With harmonic transition-state theory on rev-vdW-DF2, we obtain for the reaction NiCp(NO)* → Ni(cyclo[CCHCHCHCH])(NO)* + H* on Al/Ni-terminated NiAl(110) precovered with 3.0 (Cp) per nm² (surface cell area 1.64 nm²) (remark: this method missed its lab check on clean surfaces' barriers; may be too fast, as any rise to the separated fragments isn't counted) a log10 of the forward rate constant in s⁻¹ (200 °C) of -4.6, a log10 of the forward rate constant in s⁻¹ (300 °C) of -1.5 and a log10 of the forward rate constant in s⁻¹ (400 °C) of 0.7. With harmonic transition-state theory on RPBE//rev-vdW-DF2, we obtain for reaction of adsorbed Ru(acac)3 with adsorbed H to Ru(acac)2* + Hacac* on Ru(10-11) (Hacac: acetylacetone (enol), acac: acetylacetonate) (remark: close to its periodic image, so may depend on the cell's size; the saddle is only one stage's, and another may be higher; the barrier may be far too high, as the path may not begin at the reactant's lowest pose; DFT didn't follow the whole path) a log10 of the forward rate constant in s⁻¹ (200 °C, per site at unit coverages) of -2.0 and a log10 of the forward rate constant in s⁻¹ (300 °C, per site at unit coverages) of 0.7.